Simulation summary

SiH<sub>3</sub> adsorbed on hydroxylated m-HfO<sub>2</sub>(-111), 2.3 terminal + 2.3 bridging OH nm⁻², molecularly adsorbed at 0.76 per nm²
functional: r2SCAN+rVV10
net Bader charge on the adsorbate: 0.92 e
vacuum level shift on adsorption: 0.17 eV
magnitude of the adsorbate's Hirshfeld spin moment: 0.00 μB

a-InGaO (In:Ga = 1:1), O atom (neighbours In at 2.06 Å (which has 5 O), In at 2.08 Å (6 O), In at 2.14 Å (6 O)), pristine, quenched model 4, 1 eV broadening, energies calibrated against the measured ZnO peak
functional: r2SCAN with a full core hole
remark: not checked against measurements; a learned potential made the glass
peak cross-section of the O K-edge absorption (1st of 4 peaks): 1.14 Mb
peak cross-section of the O K-edge absorption (2nd of 4 peaks): 0.81 Mb
peak cross-section of the O K-edge absorption (3rd of 4 peaks): 0.78 Mb
peak cross-section of the O K-edge absorption (4th of 4 peaks): 0.42 Mb

gaseous InMe2(NSi2H6)⁺, doublet, cation of: (disilylamido)dimethylindium
functional: ωB97X-D3(BJ)
zero-point energy: 3.470 eV

gaseous Si2F6⁺, doublet, cation of: hexafluorodisilane
functional: ωB97X-D3(BJ)
Hirshfeld charge on each F atom: -0.09 e
Hirshfeld charge on each Si atom: 0.78 e
Hirshfeld spin population on each F atom: 0.06
Hirshfeld spin population on each Si atom: 0.33

an O vacancy in amorphous In-Zn oxide (In:Zn = 1:1), 162-atom sample no. 5
functional: r2SCAN
remark: a learned potential made the glass; not checked against measurements
mean energy over all O sites, relative to the most stable form found (charge +2, each only locally relaxed): 1.32 eV
standard deviation of the energy over all O sites (charge +2, each only locally relaxed): 0.51 eV

gas-phase reaction CH3CH(CH3)NCCHNC(CH3)CH3 → CH3C(CH3)NCH + CH3CH(CH3)NC
functional: a collision-limit estimate on r2SCAN-D4//PBE0-D3(BJ) with Lindemann falloff
remark: not checked against measurements
log10 of an upper bound on the rate constant in s⁻¹ (300 °C, in 100 Pa of N2): 1.5

the reaction IrCl(CO)3* + Zn(C2H5)* → Zn(C2H5)Cl* + Ir(CO)3* on Ir(111)
functional: r2SCAN+rVV10//rev-vdW-DF2
remark: this method puts whole depositions too far uphill; a bond is so stretched that an adsorbate may be little more than its pieces
reaction energy (each species adsorbed separately): 0.13 eV

Mo_i in a-SiOCN:H (11% H), total charge +3, E<sub>F</sub> halfway between the band edges, sample mean over cells with the metal at each cell's lowest-energy site
functional: r2SCAN+rVV10 on r2SCAN geometries
remark: not checked against measurements; the glass is a bond-switching model; the glass settled further in some cells
solution energy (against bulk Mo): 7.74 eV
solution energy (against a free Mo atom): 1.76 eV

amorphous InGaZnO4, O atom (bonded to 1 In and 2 Ga; 3.35 Å from the defect) at interstitial H (charge +1; as a hydroxyl; nearest metals Ga at 2.4 Å, Ga at 2.5 Å, In at 2.5 Å, In at 2.6 Å and Zn at 3.3 Å)
functional: r2SCAN
remark: such values missed their lab check; a learned potential made the glass
quadrupole coupling C_Q of ¹⁷O: 5.11 MHz
field-gradient asymmetry η: 0.44

neutral Si–Ge bond hydrolysis in SiH(GeH<sub>3</sub>)<sub>2</sub>–GeH<sub>3</sub> (SiGe cluster model) in water, associative mechanism, in pure water, 3 extra water molecules treated explicitly
functional: r2SCAN-D4/SMD//B3LYP-D4
remark: this method missed its lab check; the change with temperature is unreliable; ωB97M-V's barriers for Ge and SiGe are far above those from measured etch rates
log10 of the Eyring rate per bond in s⁻¹ (80 °C, in pure water): -5.5
log10 of the Eyring rate per bond in s⁻¹ (160 °C, in pure water): -3.6

N<sub>2</sub>H<sub>4</sub>* dissociation to NH<sub>2</sub>NH* and H* on the Mo(110) surface at a Cp precoverage of 2.3 nm⁻², 1.75 nm² of surface per periodic cell
functional: optB88-vdW//rev-vdW-DF2
remark: the same calculation in rev-vdW-DF2 missed its lab check on clean surfaces' barriers; the barrier may be too high, as the path starts above the reactants' lowest state; any barrier to entering the layer is left out
energy of the transition state relative to the gas-phase reactant: -0.65 eV

amorphous Si3N4 with 4.3 NH2 and 4.3 NH per nm², reaction N-H* + Ru(dmpd)2 → N-Ru(dmpd)* + Hdmpd (Ru(dmpd)2 = bis(2,4-dimethylpentadienyl)ruthenium), 1.16 nm² cell, gas at 10 Pa
functional: transition-state theory on ωB97M-V//r2SCAN+rVV10
remark: not checked against measurements; its edge-sharing tetrahedra may be unusually reactive; one patch of a glass that a learned potential made; the slab has a lower form
Arrhenius activation energy of desorption of the gaseous product (250 °C): 1.16 eV
log10 of the rate constant of desorption of the gaseous product in s⁻¹ (250 °C): 9.1

gas-phase ion-pair formation e⁻ + Rh(allyl)3 → Rh(allyl)2⁺ + allyl⁻ + e⁻
functional: r2SCAN-D4//ωB97X-D3(BJ)
remark: not checked against measurements
thermochemical threshold energy at 0 K: 7.91 eV

Rh(111) (clean surface), O atom (in CHO2; bonded to H and C) of reacted HCOOH (split into CHO2 (on Rh) and H (on Rh)), surface coverage 1.01 nm⁻²
functional: r2SCAN ΔSCF on r2SCAN+rVV10 geometries
remark: other products may be lower
core-level O 1s binding energy (from the Fermi level, calibrated to one measured line): 532.84 eV

α-quartz O<sub>2</sub>Si, pair made of a substitutional B impurity at the Si site and a substitutional B impurity at the Si site, charge -1, C1 symmetry, local vibrational mode: the 2nd highest of 3, shared by the defect's B and B, in a phonon gap
functional: PBEsol at r2SCAN's lattice
remark: its lab check passed, but had no case like this; may lie within the host's longitudinal optical band
harmonic wavenumber: 875 cm-1

reaction Ru(C2H5)Cp(CO)* → Ru(C2H5)(Cp)* + CO* on Ru(10-11)
functional: r2SCAN+rVV10//rev-vdW-DF2
remark: the same calculation in rev-vdW-DF2 missed its lab check; a bond is so stretched that an adsorbate may be little more than its pieces; the barrier may be far too high, as the path may not begin at the reactant's lowest pose; the path may not begin at the reactant's pose
activation barrier from the adsorbed reactant: 0.93 eV

bare α-MoO3(010), ligand transfer O* + COCl2 → O-COCl* + Cl*, which hands Cl to a top Mo atom (originally bonded to 6 O), 1.29 nm² cell
functional: r2SCAN+rVV10
remark: the slab may be too thin
Bader charge of the reacting Mo atom at the transition state: 2.80 e
Bader charge of the reacting O atom at the transition state: -0.80 e
Bader charge of the reacting C atom at the transition state: 1.54 e
Bader charge of the reacting Cl atom at the transition state: -0.39 e

diamond cubic Si [Fd-3m], pair made of substitutional N and substitutional Pt, charge 0, spin 1/2, about C1 symmetry, nucleus: Pt with 3 Si at 2.33 to 2.37 Å and 1 N at 2.48 Å, part of the defect and with the most spin
functional: HSE06
remark: transition-metal guests' couplings missed their lab check; this charge is never the stable one; much of the isotropic part may be the PAW potential's error; the orbital term is left out, and may be large
isotropic ¹⁹⁵Pt hyperfine coupling a: -300 MHz

4H-CSi [P6<sub>3</sub>mc], Cl diffusing interstitially, path: the lowest for long-range travel within one plane, charge -1
functional: PBEsol
remark: a rival form or path lies close; not checked against measurements
migration volume (positive if pressure raises the barrier): 1.3 Å³
slope of the migration barrier with tensile biaxial strain in the (001) plane: -8 meV/%
slope of the migration barrier with tensile strain under uniaxial stress along [100] (minimum over orientations): -21 meV/%
slope of the migration barrier with tensile strain under uniaxial stress along [100] (maximum over orientations): 32 meV/%

the gas-phase dissociative electron attachment e⁻ + GeHF → GeF + H⁻
functional: r2SCAN-D4//ωB97X-D3(BJ)
remark: not checked against measurements
thermochemical threshold energy at 0 K: 2.08 eV

an isolated pair of neutral H and Os atoms, lowest electronic state found, relative to the separate atoms
functional: scalar-relativistic CCSD(T)
remark: not checked against measurements; less sure, as one determinant describes the pair poorly
interaction energy (0.07 Å apart): 8260.7 eV
interaction energy (0.1 Å apart): 4703.5 eV
interaction energy (0.125 Å apart): 3218.9 eV
interaction energy (0.15 Å apart): 2303.3 eV
interaction energy (0.3 Å apart): 508.0 eV

wurtzite AlN [P6<sub>3</sub>mc], pair made of a substitutional O impurity at the N site and a substitutional O impurity at the N site, charge state 0
functional: r2SCAN
remark: such values missed their lab check
initial-state N 1s binding-energy shift from the perfect crystal (one atom 2.6 Å from the defect's centre, the lower in value of 2 sorts there): -0.21 eV
initial-state N 1s binding-energy shift from the perfect crystal (one atom 2.6 Å from the defect's centre, the higher in value of 2 sorts there): -0.06 eV
initial-state N 1s binding-energy shift from the perfect crystal (one atom 2.9 Å from the defect's centre): 0.09 eV
initial-state N 1s binding-energy shift from the perfect crystal (one atom 3.5 Å from the defect's centre): -0.12 eV
initial-state N 1s binding-energy shift from the perfect crystal (one atom 3.6 Å from the defect's centre): 0.00 eV
initial-state N 1s binding-energy shift from the perfect crystal (one atom 3.7 Å from the defect's centre): 0.08 eV

bare RuAl(110), Cl atom (in Cl2MoO2; bonded to Mo, and to Ru of the surface) of reacted MoO2Cl2 (split into Cl2MoO (on Al and Ru) and O (on Al and Ru)), coverage 1.00 per nm²
functional: r2SCAN on r2SCAN+rVV10 geometries
remark: other products may be lower
Bader charge of Cl (ground state): -0.49 e
Bader charge of Cl (with the core hole, counting its charge): -0.01 e
adsorbate's gain of Bader electrons with the core hole (which overstates the charge transfer): 0.69

gas-phase reaction Al(CH3)3 + cyclo[OSiH2OSiH2] → Al(OSiH2OSiH2CH3)(CH3)2, second reactant: a molecular model of a siloxane ring of two Si; surface modeled: silica
functional: CCSD(T)//ωB97X-D3(BJ)
remark: not checked against measurements; the new group bends back onto the metal, which a surface may not allow
reaction enthalpy at 298 K: -197.8 kJ/mol